{"formula": "gas-phase reaction [CH3][N]1[SiH]2[N]([CH3])[C]12[CH3] → [CH3][N]1[SiH]2[N][C]12[CH3] + CH3", "xc": "a collision-limit estimate on ωB97M-V//PBE0-D3(BJ) with Lindemann falloff", "remark": "not checked against measurements", "log10 of an upper bound on the rate constant in s⁻¹ at 300 °C, in 100 Pa of N₂": -7.6}
{"formula": "gas-phase reaction SiH(CH3)3 → Si(CH3)3 + H", "xc": "a collision-limit estimate on ωB97M-V//PBE0-D3(BJ) with Lindemann falloff", "remark": "not checked against measurements", "log10 of an upper bound on the rate constant in s⁻¹ at 300 °C, in 100 Pa of N₂": -19.5}
{"formula": "the gas-phase reaction MoOI3 → MoOI2 + I", "xc": "a collision-limit estimate on PBE0-D3(BJ) with Lindemann falloff", "remark": "not checked against measurements", "log10 of an upper bound on the rate constant in s⁻¹ at 300 °C, in 100 Pa of N₂": -4.4}
{"formula": "gas-phase reaction Al(C2H5)2I → Al(C2H5)(CH2)I + CH3", "xc": "a collision-limit estimate on r²SCAN-D4//PBE0-D3(BJ) with Lindemann falloff", "remark": "not checked against measurements", "log10 of an upper bound on the rate constant in s⁻¹ at 300 °C, in 100 Pa of N₂": -9.2}
{"formula": "gas-phase reaction CH3N(CH3)CH2CH2NCH2 → CH3N(CH3)CH2CH2 + CH2N", "xc": "a collision-limit estimate on ωB97M-V//PBE0-D3(BJ) with Lindemann falloff", "remark": "not checked against measurements", "log10 of an upper bound on the rate constant in s⁻¹ at 300 °C, in 100 Pa of N₂": -7.6}
{"formula": "the gas-phase reaction Al(N(CH3)2)Br2 → Al(CH3NCH2)Br2 + H", "xc": "a collision-limit estimate on PBE0-D3(BJ) with Lindemann falloff", "remark": "not checked against measurements", "log10 of an upper bound on the rate constant in s⁻¹ at 300 °C, in 100 Pa of N₂": -15.8}
{"formula": "gas-phase reaction OCHCHCO → CHCHO + CO", "xc": "a collision-limit estimate on CCSD(T)//PBE0-D3(BJ) with Lindemann falloff", "remark": "not checked against measurements; a species has a lower, rearranged form; the products need a change of spin", "log10 of an upper bound on the rate constant in s⁻¹ at 300 °C, in 100 Pa of N₂": -11.5}
{"formula": "gas-phase reaction CH3CHNH → CH2CHNH + H", "xc": "a collision-limit estimate on ωB97M(2)//PBE0-D3(BJ) with Lindemann falloff", "remark": "not checked against measurements", "log10 of an upper bound on the rate constant in s⁻¹ at 300 °C, in 100 Pa of N₂": -18.8}